DFT results

According to r²SCAN+D3(BJ), Nb3TeI7 [P3m1] (+1.6% uniaxial strain along [11-20]) (remark: doubtful) has a directionally averaged hole effective mass (harmonic mean) of 2.050 mₑ.
At the rVV10 level, C22H15I2O6P [P1] (remark: doubtful) shows a directionally averaged hole effective mass (harmonic mean) of 2.164 mₑ.
According to r²SCAN, Pb4SnSe2Te3 [I4mm] has a directionally averaged hole effective mass (harmonic mean) of 0.160 mₑ.
At the WC level, C13H6S12 [P-1] (at 0.5 GPa) shows a directionally averaged hole effective mass (harmonic mean) of 1.152 mₑ.
At the r²SCAN level, A-type Y2O3 (-2.4% uniaxial strain along [1-100]) shows a directionally averaged hole effective mass (harmonic mean) of 0.943 mₑ, an E_strain of 2.555 meV atom⁻¹ and a uniaxial stress (+ tensile, − compressive) of -2.577 GPa.
According to r²SCAN, Tl2SeCl4Br2 [I4/mmm] has a directionally averaged hole effective mass (harmonic mean) of 3.926 mₑ.
According to rev-vdW-DF2, beta-TeO2 [Pbca] (-1.6% uniaxial strain along [001]) (remark: doubtful) has a directionally averaged hole effective mass (harmonic mean) of 1.006 mₑ.
According to r²SCAN-L, MgHgSe2 [R3m] has a directionally averaged hole effective mass (harmonic mean) of 0.197 mₑ.
According to PBEsol+D4, KRb3Li4Te4 [P-1] (remark: doubtful) has a directionally averaged hole effective mass (harmonic mean) of 0.737 mₑ.
At the r²SCAN+D3(BJ) level, TaF5 [P4/n] (on the lattice of VF5) (remark: doubtful) shows a directionally averaged hole effective mass (harmonic mean) of 6.734 mₑ.
According to r²SCAN, Cs2TlRhCl6 [Fm-3m] (remark: doubtful) has a directionally averaged hole effective mass (harmonic mean) of 3.799 mₑ.
At the r²SCAN level, 3R-ScCuO2 (+4.5% biaxial strain in the (11-20) plane) (remark: doubtful) shows a directionally averaged hole effective mass (harmonic mean) of 1.095 mₑ.
At the SCAN+rVV10 level, Cu2TiSe2Te [Imm2] (+3% biaxial strain in the (001) plane, other dimensions held) shows a directionally averaged hole effective mass (harmonic mean) of 0.687 mₑ.
At the PBEsol+D3(BJ) level, C8O4Se2 [Pca2_1] shows a directionally averaged hole effective mass (harmonic mean) of 1.808 mₑ.
According to LDA+U, MgZnO2 [P3m1] (remark: doubtful) has a directionally averaged hole effective mass (harmonic mean) of 0.825 mₑ.
According to r²SCAN+D3(BJ), C6H4Br2O2Se [Pc] (at 2 GPa) (remark: doubtful: two programs disagree under rVV10) has a directionally averaged hole effective mass (harmonic mean) of 3.746 mₑ.